compound; space group; system; method; remark; result
2H-aluminum nitride; -; Ge–H defect pair (Ge_Al–H_i), charge -1, spin 1/2, about Cs symmetry, nucleus: N with 3 Al at 1.85 to 1.87 Å and 1 Ge at 2.10 Å, 2.1 Å from the atom with the most spin; r²SCAN on HSE06 geometries; "this charge is never the stable one; in a test radical the isotropic part was over 25% off the all-electron value"; "isotropic part of the nitrogen-14 hyperfine tensor 62.4 MHz; ¹⁴N dipolar HFCC A_dip (A∥ = A_iso + 2A_dip) 6.23 MHz"
BN; F-43m; B on N's site, charge 0, spin 1, about Cs symmetry, nucleus: N with 4 B at 1.55 to 1.58 Å, 2.6 Å from the atom with the most spin, mean of 2 alike; r²SCAN on HSE06 geometries; "the ground state is unsure; in a test radical the isotropic part was over 25% off the all-electron value"; "isotropic part of the nitrogen-14 hyperfine tensor 4.91 MHz; ¹⁴N dipolar HFCC A_dip (A∥ = A_iso + 2A_dip) 1.56 MHz"
wurtzite GaN; P63mc; Ca on Ga's site, charge +1, spin 1, about Cs symmetry, nucleus: N with 4 Ga at 1.93 to 1.96 Å, 2.91 Å from the atom with the most spin, mean of 2 alike; HSE06; -; "isotropic part of the nitrogen-14 hyperfine tensor 1.91 MHz; ¹⁴N dipolar HFCC A_dip (A∥ = A_iso + 2A_dip) 1.89 MHz; ¹⁴N nuclear quadrupole coupling constant 0.35 MHz; EFG asymmetry parameter η 0.34; spin density integrated over the atom's Voronoi cell 0.067 electrons; Ns↑ − Ns↓ in the atom's PAW sphere 0.002 electrons"
β-Si3N4; P63/m; Os on Si's site, charge +1, spin 1/2, about Cs symmetry, nucleus: N with 2 Si at 1.74 to 1.76 Å and 1 Os at 1.84 Å, 1.84 Å from the atom with the most spin; DD-PBE0 on HSE06 geometries; -; "isotropic part of the nitrogen-14 hyperfine tensor -1.66 MHz; ¹⁴N dipolar HFCC A_dip (A∥ = A_iso + 2A_dip) 0.72 MHz; ¹⁴N nuclear quadrupole coupling constant 1.28 MHz; spin density integrated over the atom's Voronoi cell 0.007 electrons"
Si2N2O; Cmc21; vanadium (V, which isn't a vacancy) on Si's site, charge -2, spin 3/2, about C1 symmetry, nucleus: N with 2 Si at 1.65 Å and 1 V at 2.05 Å, 2.05 Å from the atom with the most spin; DD-PBE0 on HSE06 geometries; -; "isotropic part of the nitrogen-14 hyperfine tensor -3.16 MHz; ¹⁴N dipolar HFCC A_dip (A∥ = A_iso + 2A_dip) 0.28 MHz; ¹⁴N nuclear quadrupole coupling constant 1.32 MHz; spin density integrated over the atom's Voronoi cell 0.056 electrons"